Computed values

With PBEsol, we obtain for Fe<sub>3</sub>Pt<sub>2</sub>Ni<sub>3</sub> intermetallic [No. 47] (-0.5% (010) biaxial strain) a density of states within about 0.2 eV of the Fermi energy of 0.716 states/eV per atom, a spin polarisation of the electronic states near the Fermi level of -40.49 %, a largest on-site spin moment of 2.837 μB, a strain energy per atom of 0.602 meV atom⁻¹ and a mean in-plane stress (negative in compression) of -1.582 GPa. With r²SCAN, we obtain for the hafnium titanium niobium nitride HfTiNb<sub>2</sub>N<sub>4</sub> [No. 10] (+1.5% (001) biaxial strain) a mean atomic volume of 10.8 A^3/atom. With PW91, we obtain for a two-dimensional crystal of MoW<sub>3</sub>S<sub>2</sub>Se<sub>6</sub> (remark: doubtful) an IP of 5.48 eV. With MACE-MPA-0 (machine-learned potential), we obtain for the cadmium zinc sulfide CdZn<sub>3</sub>S<sub>4</sub> [No. 156] (shear strain of +2.25% between the [0001] and [11-20] directions) a strain energy per atom of 0.718 meV atom⁻¹ and a τ of 0.473 GPa.